NbSi2 (P6222), free-standing 1.01 nm diameter [0001] nanowire, 36 atoms per repeat, as Nb12Si24, 300 K, current along the wire by PBEsol + non-self-consistent spin-orbit coupling on rescaled r²SCAN geometries (remark: not checked against measurements; partly reconstructed from the ideal cut; functionals differ widely on its moments; its moments gain little, and may vanish with more k-points) -> ballistic conductance at E − E_F = -0.2 eV 2.80 G₀, ballistic conductance at E − E_F = -0.1 eV 2.52 G₀, ballistic conductance at E − E_F = +0.1 eV 3.78 G₀, ballistic conductance at E − E_F = +0.2 eV 3.26 G₀
hafnium disilicide (#63), freestanding [001]-oriented nanowire, 0.58 nm in diameter,, 6 atoms per repeat, as Hf2Si4, 300 K, current along the wire by r²SCAN (remark: not checked against measurements; its moments are unsure; another spin state competes) -> ballistic conductance at E − E_F = -0.2 eV 2.93 G₀, ballistic conductance at E − E_F = -0.1 eV 2.09 G₀, ballistic conductance at E − E_F = +0.1 eV 2.71 G₀, ballistic conductance at E − E_F = +0.2 eV 3.92 G₀